DFT results

transition-state theory on HSE06-D3(BJ)//r2SCAN+rVV10 run on α-cristobalite SiO2(101) with 4.9 single silanols per nm², reaction O-Si(OEt)3* → O-SiH(OEt)2* + MeCH=O (β-hydride elimination; following O-H* + Si(OEt)4 → O-Si(OEt)3* + EtOH; the grafted Si is bonded to one O of the surface), 1.63 nm² cell (remark: not checked against measurements) finished: log10 of the rate constant in s⁻¹ at 100 °C = -30.0, log10 of the rate constant in s⁻¹ at 200 °C = -20.9, log10 of the rate constant in s⁻¹ at 300 °C = -15.0, log10 of the rate constant in s⁻¹ at 400 °C = -10.8